{"compound": "monoclinic ZrO2", "space_group": "P2_1/c", "system": "Ni-for-Zr substitution (Ni_Zr), charge +1, spin 1/2, about C1 symmetry, nucleus: Ni with 6 O at 1.84 to 2.05 Å, part of the defect, 1.93 Å from the atom with the most spin", "method": "PBEsol on HSE06 geometries", "remark": "transition-metal guests' couplings missed their lab check; a lower, rearranged state exists; the orbital term is left out, and may be large", "⁶¹Ni anisotropic hyperfine interaction constant b (A∥ = a + 2b) [MHz]": -3.43}
{"compound": "MgO", "system": "Ni-for-Mg substitution (Ni_Mg), charge +1, spin 1/2, about D4h symmetry, nucleus: Ni with 6 O at 1.94 to 2.13 Å, part of the defect and with the most spin", "method": "DD-PBE0 on HSE06 geometries", "remark": "transition-metal guests' couplings missed their lab check; the orbital term is left out, and may be large", "⁶¹Ni anisotropic hyperfine interaction constant b (A∥ = a + 2b) [MHz]": -68.7}